Crystal & Symmetry & Functional & Result \\
\hline
intermetallic Hf2VAl3 & No. 166 & r2SCAN meta-GGA & Hf spin moment magnitude (with SOC) 0.31 μB; V spin moment magnitude (with SOC) 1.91 μB \\
Rb3La2PuO6 & C2/m & r2SCAN meta-GGA & Pu spin moment magnitude (with SOC) 4.22 μB \\
intermetallic Cr2NiIr2 & No. 12 & r2SCAN meta-GGA & Cr spin moment magnitude (with SOC) 2.36 μB \\
Yb2LuBiO6 (ytterbium lutetium bismuth oxide) & No. 14 & r2SCAN meta-GGA & Yb spin moment magnitude (with SOC) 0.79 μB \\
AgCrPuO6 (silver chromium plutonium oxide) & No. 163 & r2SCAN meta-GGA & Ag spin moment magnitude (with SOC) 0.24 μB; Cr spin moment magnitude (with SOC) 1.82 μB; Pu spin moment magnitude (with SOC) 1.48 μB; O spin moment magnitude (with SOC) 0.13 μB; total spin moment (SOC included) 2.93 μB per formula unit \\
Tl3U2PuSe6 & C2/m & r²SCAN+rVV10 & U spin moment magnitude (with SOC) 2.42 μB; Pu spin moment magnitude (with SOC) 4.80 μB; total spin moment (SOC included) 10.62 μB per formula unit \\
AmCdO7SbTi & No. 74 & r2SCAN meta-GGA & Am spin moment magnitude (with SOC) 5.19 μB; total spin moment (SOC included) 5.85 μB per formula unit \\
CsCuPuSe3 (cesium copper plutonium selenide) & No. 63 & r²SCAN+rVV10 & Pu spin moment magnitude (with SOC) 4.05 μB \\
TaMnPt6 & P4/mmm & r2SCAN meta-GGA & Mn spin moment magnitude (with SOC) 4.25 μB \\
Cs2UCl7 (cesium uranium chloride) & No. 15 & r²SCAN+U & U spin moment magnitude (with SOC) 0.99 μB; total spin moment (SOC included) 0.92 μB per formula unit \\
Tl6MnI8 (thallium manganese iodide) & No. 162 & r²SCAN+U+rVV10 & Mn spin moment magnitude (with SOC) 4.64 μB; total spin moment (SOC included) 5.00 μB per formula unit \\
intermetallic Sc6HfIn5 & No. 71 & r2SCAN meta-GGA & Sc spin moment magnitude (with SOC) 0.23 μB; Hf spin moment magnitude (with SOC) 0.44 μB; total spin moment (SOC included) 2.56 μB per formula unit \\